gaseous Ru(OH)4⁺, cation of: tetrahydroxoruthenium by ωB97M-V//ωB97X-D3(BJ) -> ground-state multiplicity 2
gaseous AlMe(OSiMe3)⁻, anion of: methyl(trimethylsiloxo)aluminium by ωB97M-V//ωB97X-D3(BJ) -> ground-state multiplicity 1
gaseous SnOCl⁻, anion of: chlorooxotin by ωB97M-V//ωB97X-D3(BJ) -> ground-state multiplicity 1
gaseous RuF⁺, cation of: ruthenium monofluoride by ωB97M-V//ωB97X-D3(BJ) -> ground-state multiplicity 5
gaseous IrCl4⁻, anion of: iridium tetrachloride by ωB97M-V//ωB97X-D3(BJ) -> ground-state multiplicity 3
gaseous PEt⁻, anion of: ethylphosphorus by ωB97M-V//ωB97X-D3(BJ) -> ground-state multiplicity 2
gaseous Hf(CH3NCH2)(N(CH3)2)3 by ωB97M-V//ωB97X-D3(BJ) -> ground-state multiplicity 2
gaseous TiEt by ωB97M-V//PBE0-D3(BJ) (remark: a ground state's spin is unsure) -> spin multiplicity of the ground state 4
gaseous [Ag(NEtMe)]2 by ωB97M-V//PBE0-D3(BJ) -> spin multiplicity of the ground state 1
gaseous HfMe3 by ωB97M-V//PBE0-D3(BJ) -> spin multiplicity of the ground state 2
gaseous Mo(OEt)⁺, cation of: ethoxomolybdenum by ωB97M-V//ωB97X-D3(BJ) -> ground-state multiplicity 5
gaseous SnMe2(CF3)⁺, cation of: dimethyl(trifluoromethyl)tin by ωB97M-V//ωB97X-D3(BJ) -> ground-state multiplicity 1